crystal & space group & system & method & remark & overall reaction energy per atom removed [eV] \\
\hline
α-AlF3 (11-20) & - & reaction Al* + 3 F* + Sn(acac)2(g) → Al vacancy + AlF2(acac)(g) + SnF(acac)(g) at a top Al atom (originally bonded to 5 F), in-plane supercell area: 1.39 nm2 & ωB97M-V//r²SCAN+rVV10 & r2SCAN+rVV10 missed its lab check on which materials etch & 2.70 \\
(100) face of β-ZrF4 & - & reaction Zr* + 4 F* + 2 Sn(acac)2(g) → Zr vacancy + ZrF2(acac)2(g) + 2 SnF(acac)(g) at a top Zr atom (originally bonded to 6 F), in-plane supercell area: 1.54 nm2 & r²SCAN+rVV10 & this method missed its lab check on which materials etch & 2.56 \\
bulk Al2O3 crystal & R-3c & etch reaction 1/2 Al2O3(s) + 3 HCl(g) + 2 NH3(g) → AlCl3(NH3)2(g) + 1.5 H2O(g) & rev-vdW-DF2//r²SCAN+rVV10 & only r2SCAN+rVV10 has a lab check's verdict & -1.09 \\
bulk ZrF4 crystal & C2/c & etch reaction ZrF4(s) + HCOOH(g) → ZrF3(HCOO)(g) + HF(g) & r²SCAN+rVV10 & - & 2.80 \\
bulk LaF3 crystal & P-3c1 & etch reaction LaF3(s) + CH4(g) → LaF2(CH3)(g) + HF(g) & r²SCAN+rVV10 & - & 7.44 \\
amorphous-phase HfO2, θ(F) = 6.7 nm⁻² & - & reaction Hf* + 4 F* + Si(CH3)3(OCH3)(g) → Hf vacancy + HfF3(OCH3)(g) + SiF(CH3)3(g) at a top Hf atom (originally bonded to 5 F and 1 O), in-plane supercell area: 1.19 nm2 & ωB97M-V//r²SCAN+rVV10 & r2SCAN+rVV10 missed its lab check on which materials etch; one patch of a glass that a learned potential made; the surface is metastable, as it has a lower form & 4.31 \\
bulk In2O3 crystal & Ia-3 & etch reaction 1/2 In2O3(s) + 3 HCl(g) + 2 PEt3(g) → InCl3(PEt3)2(g) + 1.5 H2O(g) & rev-vdW-DF2//r²SCAN+rVV10 & only r2SCAN+rVV10 has a lab check's verdict & -2.80 \\
HfF4(100) & - & reaction Hf* + 4 F* + SiI4(g) → Hf vacancy + HfF3I(g) + SiFI3(g) at a top Hf atom (originally bonded to 6 F), in-plane supercell area: 1.52 nm2 & ωB97M-V//r²SCAN+rVV10 & r2SCAN+rVV10 missed its lab check on which materials etch & 3.43 \\
(10-14) NiCl2 with one additional NiCl2 unit & - & reaction Ni* + 2 Cl* + PEt3(g) → NiCl2(PEt3)(g) at the added Ni atom (originally bonded to 4 Cl), in-plane supercell area: 1.44 nm2 & r²SCAN+rVV10 & not checked against measurements; a structure isn't fully relaxed; another spin state is close in energy & -0.37 \\
fluorinated wurtzite ZnO (10-10) surface with an F coverage of 11.9 nm⁻² & - & reaction Zn* + 2 F* + 2 Hhfac(g) → Zn vacancy + Zn(hfac)2(g) + 2 HF(g) at a top Zn atom (originally bonded to 4 F and 1 O), in-plane supercell area: 1.34 nm2 & RPBE//r²SCAN+rVV10 & r2SCAN+rVV10 missed its lab check on which materials etch; a structure isn't fully relaxed; the surface is metastable, as it has a lower form & 0.69 \\
bulk CuCl2 crystal & C2/m & etch reaction CuCl2(s) + Hacac(g) → CuCl(acac)(g) + HCl(g) & rev-vdW-DF2//r²SCAN+rVV10 & only r2SCAN+rVV10 has a lab check's verdict & 1.31 \\
bulk NiO & Fm-3m & etch reaction NiO(s) + 2 Hhfac(g) → Ni(hfac)2(g) + H2O(g) & HSE06-D3(BJ)//r²SCAN+rVV10 & only r2SCAN+rVV10 has a lab check's verdict; a structure isn't fully relaxed; another spin state is close in energy & 0.45 \\
fluorinated β-phase Ga2O3(010) with 11.6 F per square nanometre & - & reaction Ga* + 3 F* + 3 SiCl4(g) → Ga vacancy + GaCl3(g) + 3 SiFCl3(g) at a top Ga atom (originally bonded to 3 F and 2 O), in-plane supercell area: 1.37 nm2 & rev-vdW-DF2//r²SCAN+rVV10 & r2SCAN+rVV10 missed its lab check on which materials etch; the surface is metastable, as it has a lower form & 1.43 \\
bulk CoCl2 & R-3m & etch reaction CoCl2(s) + PEt3(g) → CoCl2(PEt3)(g) & rev-vdW-DF2//r²SCAN+rVV10 & only r2SCAN+rVV10 has a lab check's verdict; another spin state is close in energy & 0.33 \\